DFT results

compound & space group & system & method & remark & surface energy [J/m^2] \\
\hline
hexagonal ordered Cs0.5Rb0.5YSe2 & P-6m2 & (11-20) slab, d_slab = 4.2 Å & r2SCAN meta-GGA & - & 0.39 \\
monoclinic La2Si2O7 & C2/m & (110) slab, d_slab = 17.0 Å & HSE06 hybrid DFT & - & 0.83 \\
orthorhombic SnCuNb & Pnma & (001) slab, d_slab = 11.8 Å & DFT (PBEsol) & - & 1.69 \\
trigonal PdRh & P-3m1 & (10-10) slab, d_slab = 9.4 Å & DFT (PBEsol) & - & 2.01 \\
orthorhombic Mo2TaTi & Cmcm & (001) slab, d_slab = 6.7 Å & WC & doubtful: it includes the strain energy of another functional's geometry & 2.77 \\
TiRhCu & I4mm & (110) surface, 4.4 Å film & PET-OMat-S (machine-learned potential) & - & 1.65 \\
tetragonal IrRuCaSi2 & I-4m2 & (100) slab, d_slab = 8.2 Å & HSE12s & doubtful: it includes the strain energy of another functional's geometry & 2.13 \\
orthorhombic CuAuBa2 & Amm2 & (010) slab, d_slab = 6.8 Å & HSE06 hybrid DFT & doubtful: it includes the strain energy of another functional's geometry & 0.53 \\
cotunnite PbCl2 & - & (100) slab, d_slab = 7.7 Å & DFT (PBEsol) & - & 0.17 \\
Sc2AsSb & R-3m & (11-20) surface, 3.9 Å film & HSE06 hybrid DFT & doubtful: it includes the strain energy of another functional's geometry & 0.99 \\
orthorhombic Pt2MoSiGe2 & Pmc21 & (110) slab, d_slab = 9.9 Å & PET-OMAD-S (machine-learned potential) & - & 1.80 \\
monoclinic CdSbO2Cl & P21/m & (110) slab, d_slab = 13.2 Å & r2SCAN meta-GGA & - & 0.43 \\
trigonal Bi2AcLi2Rb & P-3m1 & (11-20) slab, d_slab = 7.3 Å & MACE-MPA-0 (machine-learned potential) & - & 0.49 \\
monoclinic Hg2MgTe3 & Cc & (010) slab, d_slab = 20.6 Å & PBEsol+D3(BJ) & doubtful: it includes the strain energy of another functional's geometry & 0.51 \\
tetragonal CrMoTa4 & P4/mmm & (110) slab, d_slab = 6.7 Å & HSE06 hybrid DFT & doubtful: it includes the strain energy of another functional's geometry & 2.91 \\
tetragonal InAgLa4 & P4/mmm & (110) slab, d_slab = 11.1 Å & optB86b-vdW & doubtful: it includes the strain energy of another functional's geometry & 0.89 \\